Calculated properties

With BLYP+D3, we obtain for a S-for-Cl substitution (SCl) (12-fold site) in SrBa2Cl6 (space group P-62m) (8.33% S) a M_tot per cell of 1 μ_B and a maximum atom-resolved spin moment of 0.748 μ_B.
Calculations on a Pd-for-Co substitution (PdCo) in AlCoMn2 (space group F-43m) (1 in 8) with r2SCAN (remark: doubtful: the run may have ended in a false, metastable or unconverged electronic or spin state) yield a M_tot per cell of 65 μ_B and a maximum atom-resolved spin moment of 3.749 μ_B.